First-principles data

NiCoMo6B6 (space group C2/m) was studied in r2SCAN meta-GGA, where its ΔEf equals -0.50 eV/atom.